Calculations on a surface Si atom (bonded to 3 C, and to C of the adsorbate; 0.1 Å above the adsorbate-free surface's top heavy atom) beside reacted SiMe3(NMe2) (split into C4H12NSi (on C and Si) and CH3 (on Si)) on clean 4H-SiC (11-20) (coverage 0.93 per nm²) with r²SCAN+rVV10 (remark: other products may be lower) yield a shortest bond length Si-C of 1.83 Å, a longest bond length Si-C of 1.93 Å and a bond length Si-C (to the adsorbate) of 1.88 Å.